r²SCAN molecular dynamics run on gallium(III) phosphide [F-43m], recoiling Ga atom, PKA bonded to 4 P, 144-atom supercell, T = 0 K, recoil about 3° off [-1-1-1] and 68° from the direction to a bonded neighbor, impact parameter 2.1 Å with the P atom 4.0 Å ahead, single trajectory at a PKA energy of 9.95 eV finished: number of Ga lattice sites left unoccupied = 1, number of P lattice sites left unoccupied = 0.00, final count of defect atoms (interstitials + shifted atoms + antisites) = 1, number of same-species replacements = 0.00, final PKA distance d_final from its starting site = 4.6 Å